First-principles data

formula	space group	case	method	remark	result
intermetallic Lu2Cu2In	P4/mbm	(100)-oriented surface, 10.9 Å slab	DFT-HSE06	-	density of states within about 0.2 eV of the Fermi level 0.590 states/eV per atom
Te4O9	R-3	Nb-on-Te substitution (6-fold site), 1 in every 8 substituted	rVV10	-	substitution energy -5.32 eV
Cs2CaZn2Se4	C2/m	-	DFT-HSE06	-	computed band gap 2.92 eV
CrAl	Fd-3m	neutral Cr-on-Al antisite, 32-atom cell	DFT-r2SCAN	doubtful	mean outward shift of the defect site's first shell of neighbours -0.055 Å; largest shift of a host atom 0.080 Å